Computed values

Q: What does DFT-r2SCAN give for the threading screw dislocation (TSD) in zinc(II) oxide (P6_3mc) (b = [0001], line direction [0001], lowest-energy core found, dislocation dipole with 19 Å core separation) (remark: not checked against measurements; the double 6 ring is named only for its starting structure)?
A: The dislocation core energy per unit length (core radius rc = b) is 1.325 eV/Å, the dislocation energy per unit length, including core and elastic contributions is 1.690 eV/Å, the Kb²/4π is 0.518 eV/Å and the excess volume per unit length of dislocation line is -2.3 Å³/Å.

Q: What does r²SCAN with half a core hole give for an O atom (of a hydroxyl; neighbours Zn at 2.01 Å (which has 6 O), In at 2.18 Å (5 O), In at 2.36 Å (6 O); H at 0.967 Å; 0.97 Å from the defect) at interstitial H (charge +1; as a hydroxyl; nearest metals Zn at 2.4 Å, In at 2.5 Å, Ga at 2.6 Å, Ga at 2.9 Å and In at 2.9 Å) in amorphous In-Ga-Zn oxide (In:Ga:Zn = 3:1:2) (remark: such values missed their lab check; a learned potential made the glass; includes a lasting rearrangement of the glass)?
A: The O K-edge absorption onset shift relative to the same atom without the defect is 1.99 eV and the O K-edge XANES centroid shift (same atom, with defect minus without) is 1.31 eV.

Task: estimate the r²SCAN+rVV10 result for centrosymmetric orthorhombic (Pbcn) HfO2 with In dopants on 6.25% of the metal sites and dopant-compensating vacancies on 1.56% of the O sites (relaxed lattice parameters and positions (zero stress), one Hf30In2O63 SQS, no configurational averaging) (remark: not checked against measurements).
Answer: short lattice constant of the pseudocubic cell 4.919 Å, bpc (apc ≤ bpc ≤ cpc) 5.209 Å and longest pseudocubic lattice parameter 5.693 Å

Q: What does PBEsol on HSE06 geometries give for a zinc dopant on a gallium site in beta-gallium(III) oxide (charge +1, spin 1, on the Ga site with 4 O at a mean 1.84 Å, about Cs symmetry, nucleus: Ga with 6 O at 1.92 to 2.06 Å, 2.04 Å from the atom with the most spin, mean of 2 alike)?
A: The Voronoi atomic spin population ρ is -0.004 electrons.

Task: estimate the transition-state theory on r²SCAN+rVV10 result for the etch step (*Si)Si(OH)3 + H2O(g) + H2O(g) → *SiH + H2O(g) + Si(OH)4(g) (H2O breaking the last Si-Si back bond, with a second H2O as the proton's relay; once the site has reacted with 2 H2O) on Si(111):H (1 H per top Si) (A_cell = 1.15 nm²) (remark: this method missed its lab check on barriers).
Answer: log10 of the rate constant of crossing the barrier in s⁻¹ (from an intermediate, 25 °C) -10.3, log10 of the rate constant of crossing the barrier in s⁻¹ (from an intermediate, 250 °C) -1.3 and log10 of the rate constant of crossing the barrier in s⁻¹ (from an intermediate, 600 °C) 3.5

Task: estimate the PBEsol (partly with r²SCAN force constants) + T-matrix and Boltzmann transport result for interstitial H in zinc-blende InAs (F-43m) (charge +1, no free-carrier scattering, 1e20 defects/cm³) (remark: the same calculation in r2SCAN missed its lab check on dopants that give free carriers; the defect's scattering is probably a little low; the host's gap nearly or wholly closes in this functional; rough, as an atom is too loosely held to be harmonic).
Answer: lattice thermal conductivity κL at room temperature with the defect modeled as a massless force-constant perturbation 10.3 W/(m·K)

Q: What does RPBE give for substitutional cobalt in tantalum metal (Im-3m)?
A: The m_loc (solute) is 0.0 μ_B and the defect-induced change in total magnetic moment is 0.0 μ_B.

Q: What does DFT-r2SCAN give for a-In-Zn-O (In:Zn = 1:5) containing an O_i defect (charge -1, with O bonded to Zn at 1.92 Å, Zn at 1.92 Å, In at 2.10 Å, Zn at 2.41 Å) (remark: a learned potential made the glass)?
A: The atoms-in-molecules (AIM) charge on that oxygen atom is -1.28 e.

Task: estimate the HSE06 on r²SCAN geometries result for a Ga atom (bonded to 4 O; 2.42 Å from the defect) (the lower in coupling of 2 such) at interstitial H (charge -1; as a hydroxyl; nearest metals Ga at 2.4 Å, Ga at 2.4 Å, Ga at 2.4 Å, Ga at 2.5 Å and Ga at 2.8 Å) in amorphous In-Ga-Zn oxide (In:Ga:Zn = 1:4:1) (remark: such values missed their lab check; a learned potential made the glass; it may ionize in a larger cell; metals trap two of the electrons, and in HSE06 such forms are almost never as stable as charge +1).
Answer: C_Q (e²qQ/h) of ⁷¹Ga -19.0 MHz

Q: What does r²SCAN+rVV10 give for the reaction [C5H7O2]* + Ru(tmm)(CO)3 → [C5H7O2]Ru(tmm)(CO)2* + CO (Ru(tmm)(CO)3 = tricarbonyl(trimethylenemethane)ruthenium) at a full inhibitor layer of acetylacetone (enol) (bound by Hacac + OH* → C5H7O2* + H2O; 3.6 per nm²), less one molecule per cell, on amorphous Al2O3 surface with an OH density of 7.2 nm⁻² (in-plane cell area 1.11 nm²) (remark: an unconfirmed saddle; one patch of a glass that a learned potential made; the slab has a lower form)?
A: The length of the reacting Ru–O bond in the transition-state structure is 2.64 Å and the length of the reacting Ru–C bond in the transition-state structure is 2.96 Å.

Q: What does DFT-r2SCAN give for an O atom (neighbours In at 2.09 Å (which has 5 O), In at 2.13 Å (4 O), In at 2.29 Å (6 O), In at 2.30 Å (6 O); 2.55 Å from the defect) at an O vacancy (charge +2; the missing O was bonded to 3 In; nearest metals In at 2.2 Å, In at 2.5 Å, Ga at 2.7 Å, Zn at 2.7 Å and Zn at 2.8 Å) in amorphous In-Ga-Zn oxide (In:Ga:Zn = 2:1:1) (remark: such values missed their lab check; a learned potential made the glass; includes a lasting rearrangement of the glass)?
A: The ¹⁷O NMR quadrupolar coupling parameter C_Q is -2.34 MHz and the electric field gradient asymmetry parameter is 0.52.

Q: What does RPBE + dilute-defect thermodynamics give for a missing platinum atom in platinum silicide (Pnma) (remark: not checked against measurements; the crystal distorts easily, so it may depend on the cell)?
A: The low-temperature effective formation energy at exact stoichiometry is 0.29 eV.

Q: What does r²SCAN+rVV10 give for O2 adsorbed on a free monolayer of h-BN (coverage 0.74 per nm², intact) (remark: not checked against measurements)?
A: The adsorption energy, defined as E(adsorbate/surface) − E(surface) − E(free adsorbate) is -0.12 eV.

Q: What does DFT-r2SCAN give for an O atom (bonded to 2 In and 1 Ga at 1.80 to 2.12 Å) in amorphous InGaZnO4 (defect-free, quenched sample 3) (remark: such values missed their lab check; a learned potential made the glass)?
A: The ¹⁷O NMR quadrupolar coupling parameter C_Q is 6.27 MHz and the electric field gradient asymmetry parameter is 0.40.

Q: What does scalar-relativistic Hartree-Fock give for the isolated neutral Ba–Hg diatomic system (collision: head-on, energy: CM frame, electronic state: lowest found) (remark: not checked against measurements)?
A: The minimum interatomic separation R_min in a collision at 1000 eV is 0.789 Å and the minimum interatomic separation R_min in a collision at 3000 eV is 0.579 Å.

Task: estimate the ωB97X-D3(BJ) result for gaseous TaHF4 (name: tetrafluorohydridotantalum).
Answer: vibrational zero-point energy 0.448 eV, smallest harmonic wavenumber 126 cm-1 and maximum harmonic vibrational wavenumber 2011 cm-1